Calculated properties

* Ti4C5 [I4/m]: HSE average DOS within approximately ±0.2 eV of the Fermi level 0.275 states/eV per atom
* SrPdSb [P-6m2]: r²SCAN average DOS within approximately ±0.2 eV of the Fermi level 0.504 states/eV per atom, Fermi velocity averaged over the Fermi surface 6.091 10⁵ m/s, direction-averaged ω_p 4.691 eV, ab-plane unscreened plasma frequency 5.313 eV, ω_p ∥ c 3.089 eV, (ρλ)_avg over directions 16.13 10⁻¹⁶ Ω m²
* AuSi [Pnma]: LDA average DOS within approximately ±0.2 eV of the Fermi level 0.436 states/eV per atom
* MnCo [Pmma], at 8 GPa: LDA (VWN) average DOS within approximately ±0.2 eV of the Fermi level 0.949 states/eV per atom, Fermi velocity averaged over the Fermi surface 2.884 10⁵ m/s
* In3AsS2 [Immm], on the lattice of Sc3AsS2: revTPSS average DOS within approximately ±0.2 eV of the Fermi level 0.254 states/eV per atom
* Ca2PtPd [P4/mmm]: HSE12s average DOS within approximately ±0.2 eV of the Fermi level 0.242 states/eV per atom, Fermi velocity averaged over the Fermi surface 7.869 10⁵ m/s, modulus of rigidity (Hill average) 25.17 GPa, Hill-averaged Young's modulus 66.62 GPa, C11 101.9 GPa, C12 51.11 GPa
* Au3In [Pmmn]: HSE average DOS within approximately ±0.2 eV of the Fermi level 0.265 states/eV per atom
* In5Ge [Cmmm], on the lattice of In5Sn: HSE average DOS within approximately ±0.2 eV of the Fermi level 0.423 states/eV per atom
* TaPtCu [P-6m2]: r2SCAN+rVV10 average DOS within approximately ±0.2 eV of the Fermi level 0.543 states/eV per atom, Fermi velocity averaged over the Fermi surface 5.774 10⁵ m/s, direction-averaged ω_p 6.151 eV, ab-plane unscreened plasma frequency 5.458 eV, ω_p ∥ c 7.343 eV, (ρλ)_avg over directions 8.636 10⁻¹⁶ Ω m²
* SnSi2 [Imma], at 2 GPa: revTPSS average DOS within approximately ±0.2 eV of the Fermi level 0.126 states/eV per atom
* TiRhCu2 [P4/nmm]: GGA-PBEsol average DOS within approximately ±0.2 eV of the Fermi level 0.666 states/eV per atom
* Pd4Au [Immm], +1.5% biaxial strain in the (010) plane: HSE average DOS within approximately ±0.2 eV of the Fermi level 0.895 states/eV per atom
* Ti3TaSn2 [P-3m1]: WC average DOS within approximately ±0.2 eV of the Fermi level 0.752 states/eV per atom
* Ta4SbC2As [P-6m2]: GGA-PBEsol average DOS within approximately ±0.2 eV of the Fermi level 0.387 states/eV per atom, modulus of rigidity (Hill average) 111.4 GPa, Hill-averaged Young's modulus 284.9 GPa, C11 337.1 GPa, C12 113.9 GPa, C13 172.2 GPa
* CuGe2Bi3 [Imm2]: LDA average DOS within approximately ±0.2 eV of the Fermi level 0.210 states/eV per atom
* V2Co [I4/mcm], on the lattice of Ta2Co: MS-B86bl average DOS within approximately ±0.2 eV of the Fermi level 1.490 states/eV per atom